Relaxed structures from a DFT study of the etch step (*N)SiF3 + HF(g) + NH3(g) → *NH + NH3(g) + SiF4(g) (HF breaking the last Si-N back bond, with NH3 as the proton's relay; once the site has reacted with 2 HF) on β-Si3N4(0001) with 6.0 OH and 6.0 NH per nm²

They can include metastable forms, forms that only their symmetry keeps from distorting, and reference structures, such as a clean host or a free molecule. Many lattices were held, and may come from another functional. Learned potentials proposed many of the starting structures, and made any amorphous part.

A slab (4 F, 41 H, 61 N, 8 O and 45 Si atoms), relaxed in r2SCAN+rVV10 with the first 60 atoms held:
159
Lattice="13.1581 0 0 -6.5791 11.3953 0 0 0 27.5" pbc="T T F"
H 10.907 0.976 6
H 6.859 1.361 6
H 1.971 1.461 6
H 4.328 4.775 6
H 0.28 5.159 6
H 8.55 5.26 6
H -2.251 8.573 6
H 6.859 8.958 6
H 1.971 9.058 6
H 4.546 1.866 6.36
H -0.657 2.727 6.36
H 9.269 3.005 6.359
H -2.033 5.664 6.36
H 5.922 6.525 6.36
H 2.689 6.803 6.359
H 4.546 9.463 6.36
H -0.657 10.323 6.36
H -3.89 10.602 6.359
N 8.772 0 7.197
Si 10.487 0.212 7.197
Si 7.731 1.379 7.197
Si 1.52 2.207 7.197
N -0.203 2.392 7.197
N 4.609 2.426 7.197
N 8.752 2.779 7.197
N 2.193 3.798 7.197
Si 3.908 4.011 7.197
Si 1.152 5.177 7.197
Si 8.099 6.006 7.197
N -1.97 6.225 7.197
N 6.376 6.191 7.197
N 2.173 6.577 7.197
N -4.386 7.597 7.197
Si -2.672 7.809 7.197
Si 7.731 8.975 7.197
Si 1.52 9.804 7.197
N -0.203 9.989 7.197
N 4.609 10.023 7.197
N -4.406 10.375 7.197
N 4.386 0 8.649
N 10.985 1.02 8.649
N 1.97 1.372 8.649
N 6.783 1.406 8.649
Si 5.059 1.591 8.649
Si -1.152 2.42 8.649
Si 9.251 3.586 8.649
N -2.193 3.799 8.649
N 4.406 4.818 8.649
N 0.203 5.205 8.649
N 8.549 5.171 8.649
Si -1.52 5.389 8.649
Si 5.427 6.218 8.649
Si 2.672 7.384 8.649
N 4.386 7.597 8.649
N -2.173 8.617 8.649
N 1.97 8.969 8.649
N 6.782 9.003 8.649
Si 5.059 9.188 8.649
Si -1.152 10.017 8.649
Si -3.908 11.183 8.649
N 8.77 0.006 10.107
Si 10.488 0.201 10.092
Si 7.742 1.396 10.092
Si 1.504 2.209 10.096
N -0.219 2.397 10.09
N 4.634 2.417 10.095
N 8.763 2.796 10.099
Si 3.92 3.994 10.107
Si 1.159 5.178 10.111
Si 8.083 6.005 10.099
N -1.944 6.212 10.108
N 6.354 6.191 10.1
N 2.176 6.589 10.095
N 8.772 7.589 10.117
Si -2.664 7.796 10.101
Si 7.744 8.983 10.096
Si 1.506 9.813 10.095
N -0.219 9.985 10.103
N 4.615 10.011 10.096
N -4.382 10.372 10.096
N 2.203 3.797 10.166
N 10.984 1.002 11.543
N 2.014 1.336 11.457
N 6.8 1.428 11.541
Si 5.079 1.572 11.546
Si 2.651 7.414 11.547
N -2.191 8.607 11.548
N 1.965 8.995 11.543
N 6.802 9.024 11.548
Si -1.162 2.414 11.551
Si 9.251 3.614 11.559
N -2.192 3.801 11.647
N 4.409 4.802 11.573
N 0.236 5.148 11.574
N 8.519 5.177 11.552
Si -1.489 5.384 11.577
Si 5.41 6.226 11.556
Si 5.083 9.192 11.555
Si -1.153 9.981 11.574
Si -3.89 11.174 11.563
N 4.378 7.61 11.659
N -2.168 11.378 11.678
H 2.09 1.943 12.268
N -0.188 2.435 12.943
N 4.554 2.437 12.936
N -1.994 6.278 12.933
N 2.13 6.53 12.901
Si 10.46 0.229 12.99
Si 7.728 1.361 12.999
N 8.751 2.742 12.964
Si 8.14 6.029 13.02
N 6.421 6.251 12.956
Si -2.687 7.824 13.025
Si 7.736 8.983 13.021
Si 1.548 9.799 13.024
N -0.154 9.969 12.986
N 4.571 10.052 12.966
N -4.434 10.373 12.979
N 8.765 0.003 13.116
Si 3.966 4.038 13.059
Si 1.136 5.157 13.056
H 0.284 1.565 13.159
N -4.391 7.617 13.152
N 2.292 3.908 13.532
H 4.113 1.81 13.603
H 9.531 2.664 13.617
H 6.148 7.022 13.57
H 4.072 9.423 13.598
H 2.679 6.747 13.723
H -3.767 10.415 13.746
H -0.481 10.664 13.659
H -0.708 2.705 13.769
H -1.909 5.766 13.805
H 5.522 5.224 14.033
H 8.415 4.226 14.206
H 6.004 9.587 14.171
O 10.935 1.101 14.31
O 6.762 1.322 14.32
H 6.032 1.96 14.257
O 4.653 4.838 14.331
O 8.559 5.179 14.344
H -1.298 8.894 14.33
O 6.714 8.929 14.306
O 2.158 9.041 14.328
O 0.192 5.175 14.394
O -2.238 8.661 14.352
H 1.667 8.318 14.808
H 0.429 5.937 14.985
H 10.452 0.863 15.109
Si 2.006 3.313 15.096
F 3.09 2.168 15.356
F 0.659 2.604 15.488
H 4.007 5.98 15.612
F 1.274 7.132 15.727
H 2.525 6.872 16.064
H 4.174 7.527 16.245
F 2.288 4.351 16.262
N 3.629 6.67 16.288
H 3.708 6.269 17.217

A slab (4 F, 41 H, 61 N, 8 O and 45 Si atoms), relaxed in r2SCAN+rVV10 with the first 60 atoms held:
159
Lattice="13.1581 0 0 -6.5791 11.3953 0 0 0 27.5" pbc="T T F"
H 10.907 0.976 6
H 6.859 1.361 6
H 1.971 1.461 6
H 4.328 4.775 6
H 0.28 5.159 6
H 8.55 5.26 6
H -2.251 8.573 6
H 6.859 8.958 6
H 1.971 9.058 6
H 4.546 1.866 6.36
H -0.657 2.727 6.36
H 9.269 3.005 6.359
H -2.033 5.664 6.36
H 5.922 6.525 6.36
H 2.689 6.803 6.359
H 4.546 9.463 6.36
H -0.657 10.323 6.36
H -3.89 10.602 6.359
N 8.772 0 7.197
Si 10.487 0.212 7.197
Si 7.731 1.379 7.197
Si 1.52 2.207 7.197
N -0.203 2.392 7.197
N 4.609 2.426 7.197
N 8.752 2.779 7.197
N 2.193 3.798 7.197
Si 3.908 4.011 7.197
Si 1.152 5.177 7.197
Si 8.099 6.006 7.197
N -1.97 6.225 7.197
N 6.376 6.191 7.197
N 2.173 6.577 7.197
N -4.386 7.597 7.197
Si -2.672 7.809 7.197
Si 7.731 8.975 7.197
Si 1.52 9.804 7.197
N -0.203 9.989 7.197
N 4.609 10.023 7.197
N -4.406 10.375 7.197
N 4.386 0 8.649
N 10.985 1.02 8.649
N 1.97 1.372 8.649
N 6.783 1.406 8.649
Si 5.059 1.591 8.649
Si -1.152 2.42 8.649
Si 9.251 3.586 8.649
N -2.193 3.799 8.649
N 4.406 4.818 8.649
N 0.203 5.205 8.649
N 8.549 5.171 8.649
Si -1.52 5.389 8.649
Si 5.427 6.218 8.649
Si 2.672 7.384 8.649
N 4.386 7.597 8.649
N -2.173 8.617 8.649
N 1.97 8.969 8.649
N 6.782 9.003 8.649
Si 5.059 9.188 8.649
Si -1.152 10.017 8.649
Si -3.908 11.183 8.649
N 8.766 0.006 10.109
Si 10.485 0.204 10.092
Si 7.739 1.398 10.096
Si 1.5 2.209 10.097
N -0.224 2.4 10.102
N 4.63 2.42 10.095
N 8.764 2.798 10.101
Si 3.916 4 10.117
Si 1.164 5.19 10.108
Si 8.092 6.004 10.095
N -1.933 6.211 10.109
N 6.365 6.174 10.09
N 2.18 6.595 10.099
N -4.378 7.59 10.112
Si -2.658 7.791 10.1
Si 7.742 8.976 10.1
Si 1.504 9.816 10.089
N -0.219 9.99 10.094
N 4.61 10.013 10.095
N -4.392 10.373 10.096
N 2.195 3.798 10.172
N 10.943 1.025 11.535
N 2.003 1.34 11.47
N 6.797 1.429 11.548
Si 5.073 1.567 11.543
N 8.563 5.188 11.537
Si 2.692 7.436 11.533
N 1.956 8.993 11.543
Si -1.181 2.401 11.561
Si 9.255 3.612 11.561
N 4.387 4.809 11.589
N 0.258 5.216 11.593
Si -1.482 5.387 11.578
Si 5.429 6.212 11.552
N 4.4 7.599 11.599
N -2.151 8.583 11.55
N 6.809 9.004 11.553
Si 5.09 9.188 11.552
Si -1.161 9.994 11.556
Si -3.909 11.166 11.566
N -2.18 3.81 11.664
N -2.187 11.375 11.659
H 2.3 1.974 12.207
N 4.493 2.414 12.911
N 6.452 6.233 12.899
N 4.584 10.058 12.928
Si 10.471 0.211 13.006
Si 7.73 1.369 13.01
N -0.313 2.33 13.035
N 8.756 2.741 12.964
Si 8.124 6.025 12.998
N -1.997 6.244 12.986
N 2.212 6.611 12.966
Si -2.677 7.831 13.027
Si 7.73 8.955 13.033
Si 1.534 9.827 13.001
N -0.165 10.026 12.953
N -4.443 10.351 12.977
N 8.766 0.001 13.145
H 0.529 1.774 13.08
Si 4.009 4.036 13.093
Si 1.188 5.241 13.063
N -4.366 7.602 13.142
H 4.168 1.795 13.646
H 9.514 2.664 13.644
H -0.252 3.158 13.611
N 2.29 3.983 13.566
H -2.509 5.622 13.617
H 3 6.574 13.615
H -0.484 10.733 13.615
H 5.2 9.818 13.705
H 5.971 6.52 13.753
H -3.785 10.414 13.751
H 11.769 1.498 14.15
H -0.629 5.813 14.157
H 1.817 8.006 14.166
H -1.279 8.997 14.234
O 6.764 1.331 14.331
H 8.392 4.27 14.277
O 8.641 5.207 14.317
O 0.171 5.272 14.337
O -2.193 8.681 14.332
O 10.943 0.988 14.361
H 6.123 2.055 14.375
O 4.742 4.587 14.428
O 1.915 8.964 14.351
O 6.759 9.028 14.355
H 6.303 8.212 14.651
H 4.734 5.505 14.781
F 4.966 7.14 15.067
Si 2.148 3.502 15.197
F 3.199 2.348 15.492
H 3.148 9.334 15.466
F 0.77 2.829 15.568
H 4.487 8.34 15.707
H 4.614 10.075 15.85
N 4.02 9.269 16.038
F 2.392 4.64 16.255
H 3.796 9.238 17.027

A slab (3 F, 37 H, 60 N, 8 O and 45 Si atoms), relaxed in r2SCAN+rVV10 with the first 60 atoms held:
153
Lattice="13.1581 0 0 -6.5791 11.3953 0 0 0 27.5" pbc="T T F"
H 10.907 0.976 6
H 6.859 1.361 6
H 1.971 1.461 6
H 4.328 4.775 6
H 0.28 5.159 6
H 8.55 5.26 6
H -2.251 8.573 6
H 6.859 8.958 6
H 1.971 9.058 6
H 4.546 1.866 6.36
H -0.657 2.727 6.36
H 9.269 3.005 6.359
H -2.033 5.664 6.36
H 5.922 6.525 6.36
H 2.689 6.803 6.359
H 4.546 9.463 6.36
H -0.657 10.323 6.36
H -3.89 10.602 6.359
N 8.772 0 7.197
Si 10.487 0.212 7.197
Si 7.731 1.379 7.197
Si 1.52 2.207 7.197
N -0.203 2.392 7.197
N 4.609 2.426 7.197
N 8.752 2.779 7.197
N 2.193 3.798 7.197
Si 3.908 4.011 7.197
Si 1.152 5.177 7.197
Si 8.099 6.006 7.197
N -1.97 6.225 7.197
N 6.376 6.191 7.197
N 2.173 6.577 7.197
N -4.386 7.597 7.197
Si -2.672 7.809 7.197
Si 7.731 8.975 7.197
Si 1.52 9.804 7.197
N -0.203 9.989 7.197
N 4.609 10.023 7.197
N -4.406 10.375 7.197
N 4.386 0 8.649
N 10.985 1.02 8.649
N 1.97 1.372 8.649
N 6.783 1.406 8.649
Si 5.059 1.591 8.649
Si -1.152 2.42 8.649
Si 9.251 3.586 8.649
N -2.193 3.799 8.649
N 4.406 4.818 8.649
N 0.203 5.205 8.649
N 8.549 5.171 8.649
Si -1.52 5.389 8.649
Si 5.427 6.218 8.649
Si 2.672 7.384 8.649
N 4.386 7.597 8.649
N -2.173 8.617 8.649
N 1.97 8.969 8.649
N 6.782 9.003 8.649
Si 5.059 9.188 8.649
Si -1.152 10.017 8.649
Si -3.908 11.183 8.649
N 8.766 0.003 10.102
Si 10.485 0.198 10.093
Si 7.741 1.395 10.095
Si 1.498 2.207 10.096
N -0.224 2.397 10.098
N 4.627 2.422 10.094
N 8.763 2.797 10.099
Si 3.913 3.999 10.11
Si 1.164 5.19 10.105
Si 8.093 6.005 10.094
N -1.938 6.21 10.107
N 6.361 6.177 10.097
N 2.183 6.592 10.098
N -4.378 7.592 10.114
Si -2.658 7.794 10.1
Si 7.742 8.977 10.1
Si 1.504 9.814 10.093
N -0.219 9.993 10.096
N 4.618 10.01 10.1
N -4.388 10.372 10.095
N 2.193 3.798 10.173
N 10.95 1.012 11.531
N 2.01 1.336 11.464
N 6.795 1.436 11.544
Si 5.078 1.575 11.543
N 8.576 5.191 11.533
Si 2.683 7.435 11.539
N 1.95 8.988 11.541
Si -1.184 2.391 11.554
Si 9.253 3.606 11.561
N 4.376 4.813 11.584
N 0.244 5.204 11.58
Si -1.493 5.38 11.572
Si 5.424 6.218 11.56
N 4.395 7.605 11.636
N -2.147 8.586 11.551
N 6.809 9 11.555
Si 5.089 9.199 11.571
Si -1.148 9.994 11.566
Si -3.896 11.165 11.56
N -2.183 3.801 11.662
N -2.176 11.381 11.669
H 2.269 1.969 12.214
N 4.509 2.439 12.923
N 6.459 6.201 12.901
N 2.194 6.571 12.941
N 4.593 10.088 12.931
Si 10.459 0.229 13.018
Si 7.728 1.368 13.008
N -0.301 2.332 13.009
N 8.746 2.75 12.969
Si 1.162 5.225 13.045
Si 8.137 6.022 12.994
N -1.992 6.239 12.985
Si -2.668 7.829 13.024
Si 7.735 8.955 13.019
Si 1.555 9.817 13.02
N -0.155 10.004 12.968
N -4.423 10.343 12.965
N 8.758 0.009 13.122
H 0.516 1.746 13.084
Si 3.955 4.044 13.063
N -4.359 7.602 13.146
N 2.246 3.932 13.545
H 4.139 1.805 13.623
H 9.519 2.631 13.629
H -0.278 3.141 13.61
H -2.507 5.621 13.617
H 2.943 6.573 13.628
H -0.462 10.72 13.627
H -3.754 10.395 13.73
H 5.977 6.333 13.781
H 4.729 9.602 13.812
H 11.724 1.536 14.179
H 8.441 4.252 14.238
H -0.63 5.785 14.19
H -1.285 9.004 14.242
O 10.857 1.098 14.335
O 6.742 1.33 14.315
H 6.073 2.028 14.303
O 4.647 4.844 14.331
O 0.169 5.236 14.342
O 8.639 5.202 14.317
H 1.753 8.082 14.341
O -2.196 8.675 14.336
O 6.732 8.94 14.324
O 2.024 9.009 14.356
Si 2.039 3.385 15.138
H 7.129 8.552 15.109
H 4.181 4.877 15.172
F 3.07 2.199 15.387
F 0.654 2.797 15.573
F 2.458 4.484 16.201

A slab (4 F, 41 H, 61 N, 8 O and 45 Si atoms), relaxed in r2SCAN+rVV10 with the first 60 atoms held:
159
Lattice="13.1581 0 0 -6.5791 11.3953 0 0 0 27.5" pbc="T T F"
H 10.907 0.976 6
H 6.859 1.361 6
H 1.971 1.461 6
H 4.328 4.775 6
H 0.28 5.159 6
H 8.55 5.26 6
H -2.251 8.573 6
H 6.859 8.958 6
H 1.971 9.058 6
H 4.546 1.866 6.36
H -0.657 2.727 6.36
H 9.269 3.005 6.359
H -2.033 5.664 6.36
H 5.922 6.525 6.36
H 2.689 6.803 6.359
H 4.546 9.463 6.36
H -0.657 10.323 6.36
H -3.89 10.602 6.359
N 8.772 0 7.197
Si 10.487 0.212 7.197
Si 7.731 1.379 7.197
Si 1.52 2.207 7.197
N -0.203 2.392 7.197
N 4.609 2.426 7.197
N 8.752 2.779 7.197
N 2.193 3.798 7.197
Si 3.908 4.011 7.197
Si 1.152 5.177 7.197
Si 8.099 6.006 7.197
N -1.97 6.225 7.197
N 6.376 6.191 7.197
N 2.173 6.577 7.197
N -4.386 7.597 7.197
Si -2.672 7.809 7.197
Si 7.731 8.975 7.197
Si 1.52 9.804 7.197
N -0.203 9.989 7.197
N 4.609 10.023 7.197
N -4.406 10.375 7.197
N 4.386 0 8.649
N 10.985 1.02 8.649
N 1.97 1.372 8.649
N 6.783 1.406 8.649
Si 5.059 1.591 8.649
Si -1.152 2.42 8.649
Si 9.251 3.586 8.649
N -2.193 3.799 8.649
N 4.406 4.818 8.649
N 0.203 5.205 8.649
N 8.549 5.171 8.649
Si -1.52 5.389 8.649
Si 5.427 6.218 8.649
Si 2.672 7.384 8.649
N 4.386 7.597 8.649
N -2.173 8.617 8.649
N 1.97 8.969 8.649
N 6.782 9.003 8.649
Si 5.059 9.188 8.649
Si -1.152 10.017 8.649
Si -3.908 11.183 8.649
N 8.766 0.005 10.114
Si 10.486 0.199 10.093
Si 7.738 1.398 10.098
Si 1.499 2.208 10.097
N -0.226 2.398 10.104
N 4.628 2.421 10.094
N 8.766 2.796 10.102
Si 3.914 4 10.115
Si 1.163 5.19 10.109
Si 8.09 6.005 10.095
N -1.936 6.209 10.109
N 6.362 6.176 10.093
N 2.18 6.595 10.099
N -4.378 7.59 10.11
Si -2.659 7.791 10.1
Si 7.744 8.978 10.1
Si 1.5 9.816 10.089
N -0.222 9.996 10.096
N 4.617 10.014 10.085
N -4.389 10.374 10.097
N 2.193 3.798 10.172
N 10.966 0.997 11.544
N 2.002 1.34 11.469
N 6.793 1.434 11.549
Si 5.069 1.571 11.544
N 8.558 5.189 11.538
Si 2.683 7.438 11.534
N -2.152 8.583 11.55
N 1.933 8.988 11.542
N 6.809 9.015 11.55
Si 5.095 9.19 11.538
Si -1.179 2.394 11.566
Si 9.253 3.615 11.562
N 4.381 4.813 11.587
N 0.255 5.216 11.593
Si -1.486 5.384 11.577
Si 5.423 6.216 11.553
N 4.395 7.606 11.607
Si -1.163 9.994 11.559
Si -3.909 11.166 11.569
N -2.181 3.802 11.664
N -2.186 11.378 11.664
H 2.278 1.973 12.215
N 4.493 2.424 12.914
N 6.446 6.236 12.902
N 4.52 10.039 12.893
Si 10.453 0.208 13.009
Si 7.719 1.381 13.016
N -0.318 2.324 13.043
N 8.754 2.746 12.966
Si 8.121 6.034 12.998
N -2.006 6.242 12.983
N 2.207 6.613 12.966
Si -2.686 7.831 13.024
Si 7.716 8.968 13.043
Si 1.528 9.834 12.999
N -0.172 10.018 12.965
N -4.442 10.355 12.981
H 0.512 1.751 13.101
Si 3.996 4.042 13.089
Si 1.182 5.248 13.064
N -4.374 7.609 13.131
N 8.747 0.013 13.153
H 4.155 1.802 13.642
H 9.513 2.663 13.644
H -0.248 3.154 13.615
N 2.279 3.983 13.565
H -2.517 5.621 13.615
H 2.986 6.598 13.627
H -0.488 10.734 13.62
H 4.398 9.399 13.666
H 5.96 6.509 13.754
H -3.781 10.412 13.751
H 11.752 1.49 14.162
H -0.637 5.813 14.158
H 1.852 8.048 14.226
H -1.287 8.995 14.229
O 6.749 1.35 14.334
H 8.393 4.274 14.269
O 8.634 5.213 14.317
O 0.163 5.273 14.338
O -2.2 8.676 14.331
O 10.915 0.994 14.364
H 6.099 2.066 14.364
O 4.726 4.614 14.422
O 1.982 9.008 14.351
O 6.775 9.032 14.375
H 6.241 8.248 14.598
H 4.643 5.53 14.764
F 4.763 7.244 14.964
Si 2.138 3.504 15.196
F 3.195 2.355 15.492
F 0.764 2.826 15.572
H 4.458 8.42 15.699
H 3.193 9.533 15.657
H 4.756 10.139 15.748
N 4.129 9.402 16.076
F 2.382 4.644 16.253
H 4.078 9.424 17.089

A slab (4 F, 41 H, 61 N, 8 O and 45 Si atoms), relaxed in r2SCAN+rVV10 with the first 60 atoms held:
159
Lattice="13.1581 0 0 -6.5791 11.3953 0 0 0 27.5" pbc="T T F"
H 10.907 0.976 6
H 6.859 1.361 6
H 1.971 1.461 6
H 4.328 4.775 6
H 0.28 5.159 6
H 8.55 5.26 6
H -2.251 8.573 6
H 6.859 8.958 6
H 1.971 9.058 6
H 4.546 1.866 6.36
H -0.657 2.727 6.36
H 9.269 3.005 6.359
H -2.033 5.664 6.36
H 5.922 6.525 6.36
H 2.689 6.803 6.359
H 4.546 9.463 6.36
H -0.657 10.323 6.36
H -3.89 10.602 6.359
N 8.772 0 7.197
Si 10.487 0.212 7.197
Si 7.731 1.379 7.197
Si 1.52 2.207 7.197
N -0.203 2.392 7.197
N 4.609 2.426 7.197
N 8.752 2.779 7.197
N 2.193 3.798 7.197
Si 3.908 4.011 7.197
Si 1.152 5.177 7.197
Si 8.099 6.006 7.197
N -1.97 6.225 7.197
N 6.376 6.191 7.197
N 2.173 6.577 7.197
N -4.386 7.597 7.197
Si -2.672 7.809 7.197
Si 7.731 8.975 7.197
Si 1.52 9.804 7.197
N -0.203 9.989 7.197
N 4.609 10.023 7.197
N -4.406 10.375 7.197
N 4.386 0 8.649
N 10.985 1.02 8.649
N 1.97 1.372 8.649
N 6.783 1.406 8.649
Si 5.059 1.591 8.649
Si -1.152 2.42 8.649
Si 9.251 3.586 8.649
N -2.193 3.799 8.649
N 4.406 4.818 8.649
N 0.203 5.205 8.649
N 8.549 5.171 8.649
Si -1.52 5.389 8.649
Si 5.427 6.218 8.649
Si 2.672 7.384 8.649
N 4.386 7.597 8.649
N -2.173 8.617 8.649
N 1.97 8.969 8.649
N 6.782 9.003 8.649
Si 5.059 9.188 8.649
Si -1.152 10.017 8.649
Si -3.908 11.183 8.649
N 8.767 0.002 10.105
Si 10.483 0.208 10.096
Si 7.735 1.388 10.094
Si 1.495 2.211 10.097
N -0.227 2.405 10.098
N 4.627 2.417 10.092
N 8.754 2.796 10.102
Si 3.914 3.993 10.104
Si 1.162 5.193 10.108
Si 8.096 6.006 10.099
N -1.942 6.211 10.106
N 6.364 6.18 10.095
N 2.187 6.594 10.097
N -4.378 7.591 10.112
Si -2.657 7.794 10.099
Si 7.744 8.978 10.098
Si 1.505 9.812 10.093
N -0.218 9.984 10.096
N 4.617 10.017 10.097
N -4.383 10.368 10.095
N 2.194 3.802 10.174
N 10.932 1.038 11.536
N 2.003 1.334 11.454
N 6.782 1.382 11.532
Si 5.068 1.558 11.537
Si 5.416 6.221 11.543
Si 2.682 7.431 11.539
N -2.151 8.585 11.55
N 1.958 8.989 11.542
Si -1.175 2.409 11.564
Si 9.244 3.6 11.567
N 4.401 4.803 11.571
N 0.241 5.215 11.58
N 8.555 5.193 11.557
Si -1.493 5.382 11.572
N 4.401 7.612 11.643
N 6.81 9.003 11.553
Si 5.092 9.213 11.564
Si -1.147 9.989 11.566
Si -3.906 11.173 11.563
N -2.192 3.81 11.654
N -2.184 11.367 11.669
H 2.026 1.921 12.282
N 4.513 2.42 12.92
N 8.68 2.754 12.932
N 6.424 6.233 12.946
N 2.197 6.557 12.933
N 4.613 10.115 12.921
Si 10.462 0.251 13.011
Si 7.714 1.365 13
N -0.187 2.412 12.952
Si 8.135 6.039 12.999
N -2.008 6.245 12.979
Si -2.682 7.833 13.019
Si 7.727 8.988 13.026
Si 1.563 9.812 13.023
N -0.149 9.994 12.971
N -4.45 10.382 12.984
N 8.76 0.008 13.145
Si 3.964 4.027 13.053
Si 1.154 5.199 13.054
N -4.377 7.625 13.125
H 0.249 1.522 13.17
H 4.099 1.793 13.602
N 2.29 3.968 13.578
H -2.482 5.617 13.63
H 2.976 6.493 13.584
H 6.13 6.991 13.562
H -0.46 10.71 13.628
H -0.702 2.693 13.778
H 8.907 3.213 13.809
H 4.889 9.689 13.801
H -3.783 10.431 13.751
H 5.553 5.178 14.016
H -0.61 5.826 14.199
H 1.811 8.025 14.223
H -1.293 8.995 14.233
O 6.749 1.33 14.325
H 6.042 1.992 14.283
O 4.677 4.809 14.314
O 8.616 5.188 14.321
O -2.209 8.679 14.332
O 6.717 8.897 14.316
O 2.033 8.965 14.343
O 10.967 1.047 14.357
O 0.186 5.284 14.362
H 7.007 8.248 15.004
H 10.312 1.038 15.06
H 8.278 5.642 15.12
Si 2.08 3.456 15.18
F 3.168 2.332 15.478
F 0.718 2.798 15.596
H 4.403 5.909 15.834
F 7.102 6.857 15.887
F 2.383 4.588 16.248
H 5.923 6.774 16.219
H 4.252 7.531 16.171
N 4.743 6.677 16.427
H 4.53 6.464 17.396

A slab (4 F, 41 H, 61 N, 8 O and 45 Si atoms), relaxed in r2SCAN+rVV10 with the first 60 atoms held:
159
Lattice="13.1581 0 0 -6.5791 11.3953 0 0 0 27.5" pbc="T T F"
H 10.907 0.976 6
H 6.859 1.361 6
H 1.971 1.461 6
H 4.328 4.775 6
H 0.28 5.159 6
H 8.55 5.26 6
H -2.251 8.573 6
H 6.859 8.958 6
H 1.971 9.058 6
H 4.546 1.866 6.36
H -0.657 2.727 6.36
H 9.269 3.005 6.359
H -2.033 5.664 6.36
H 5.922 6.525 6.36
H 2.689 6.803 6.359
H 4.546 9.463 6.36
H -0.657 10.323 6.36
H -3.89 10.602 6.359
N 8.772 0 7.197
Si 10.487 0.212 7.197
Si 7.731 1.379 7.197
Si 1.52 2.207 7.197
N -0.203 2.392 7.197
N 4.609 2.426 7.197
N 8.752 2.779 7.197
N 2.193 3.798 7.197
Si 3.908 4.011 7.197
Si 1.152 5.177 7.197
Si 8.099 6.006 7.197
N -1.97 6.225 7.197
N 6.376 6.191 7.197
N 2.173 6.577 7.197
N -4.386 7.597 7.197
Si -2.672 7.809 7.197
Si 7.731 8.975 7.197
Si 1.52 9.804 7.197
N -0.203 9.989 7.197
N 4.609 10.023 7.197
N -4.406 10.375 7.197
N 4.386 0 8.649
N 10.985 1.02 8.649
N 1.97 1.372 8.649
N 6.783 1.406 8.649
Si 5.059 1.591 8.649
Si -1.152 2.42 8.649
Si 9.251 3.586 8.649
N -2.193 3.799 8.649
N 4.406 4.818 8.649
N 0.203 5.205 8.649
N 8.549 5.171 8.649
Si -1.52 5.389 8.649
Si 5.427 6.218 8.649
Si 2.672 7.384 8.649
N 4.386 7.597 8.649
N -2.173 8.617 8.649
N 1.97 8.969 8.649
N 6.782 9.003 8.649
Si 5.059 9.188 8.649
Si -1.152 10.017 8.649
Si -3.908 11.183 8.649
N 8.769 0.007 10.122
Si 10.492 0.203 10.107
Si 7.738 1.396 10.097
Si 1.497 2.212 10.097
N -0.227 2.407 10.101
N 4.625 2.417 10.093
N 8.765 2.794 10.098
Si 3.912 3.995 10.108
Si 1.159 5.19 10.114
Si 8.085 6.005 10.094
N -1.94 6.211 10.107
N 6.358 6.181 10.093
N 2.178 6.594 10.095
N -4.379 7.587 10.119
Si -2.658 7.793 10.101
Si 7.748 8.979 10.093
Si 1.504 9.813 10.094
N -0.22 9.993 10.099
N 4.616 10.012 10.091
N -4.37 10.36 10.089
N 2.193 3.803 10.164
N 1.988 1.327 11.452
Si 5.066 1.576 11.545
Si 9.261 3.614 11.548
N 8.521 5.177 11.548
Si 5.406 6.216 11.543
Si 2.67 7.425 11.54
N 1.941 8.987 11.546
N 6.806 9.014 11.54
Si 5.088 9.183 11.543
N 10.991 0.986 11.569
N 6.795 1.446 11.554
Si -1.167 2.4 11.572
N -2.183 3.807 11.637
N 4.407 4.791 11.575
N 0.248 5.214 11.596
Si -1.484 5.384 11.573
N 4.387 7.601 11.617
N -2.156 8.584 11.557
Si -1.157 9.992 11.566
Si -3.904 11.175 11.555
N -2.18 11.381 11.661
H 1.843 1.844 12.312
N 6.413 6.278 12.936
N 2.227 6.549 12.94
N 4.542 10.003 12.934
Si 7.749 1.381 13
N -0.216 2.436 12.998
N 4.519 2.415 12.959
N 8.784 2.747 12.956
Si 8.11 6.044 12.996
N -2.035 6.236 12.969
Si -2.693 7.828 13.028
Si 7.73 8.983 13.018
Si 1.547 9.828 13.017
N -0.157 10.018 12.97
N -4.435 10.358 12.955
Si 10.5 0.193 13.053
Si 3.963 4.046 13.08
Si 1.164 5.214 13.086
N 8.773 0.019 13.158
N -4.39 7.614 13.153
H -0.016 1.511 13.368
H 3.958 1.766 13.506
N 2.274 3.948 13.562
H -2.473 5.604 13.642
H 3 6.491 13.602
H 6.116 7.02 13.573
H 4.142 9.375 13.629
H -0.488 10.711 13.641
H 9.525 2.749 13.669
H -0.71 2.927 13.74
H -3.851 10.501 13.774
H 5.513 5.241 14.045
H 5.934 1.961 14.077
H 8.511 4.21 14.053
H -0.616 5.895 14.167
O 6.747 1.453 14.312
O 4.656 4.843 14.319
O 8.535 5.157 14.304
H 1.854 8.046 14.255
O -2.204 8.659 14.342
O 6.752 8.92 14.327
H -1.284 8.957 14.258
O 2.054 8.994 14.328
H 6.079 9.618 14.323
O 11.13 0.786 14.409
O 0.175 5.358 14.362
F 2.233 1.447 14.564
H 10.849 1.635 14.835
Si 1.969 2.981 14.924
F 10.341 3.029 15.275
F 0.569 3.015 15.622
H 7.56 2.459 15.822
H 9.272 3.044 15.894
F 3.027 3.256 16.063
H 7.835 4.035 16.276
N 8.175 3.079 16.366
H 8.161 2.803 17.341
